Simulation summary

Within HSE06-D3(BJ)//r2SCAN+rVV10 with a ωB97M-V cluster correction, the etch step (*Si)(*SiF)SiF2 + HF(g) → (*Si)SiF3 + *SiHF (HF breaking the Si-Si chain bond; once the site has reacted with 1 F2) on (110) surface of silicon with every outermost atom terminated by a single fluorine atom (1.25 nm² supercell) (remark: not checked against measurements) is found to have a pre-reaction adsorption energy (negative = favorable) of -0.27 eV and a reaction energy from separated reactants to product of -1.16 eV.